Crystal & Symmetry & Functional & Formation energy [eV per atom] \\
\hline
Nd4Mg3Co2 & P2/m & DFT (r2SCAN) & -0.06 \\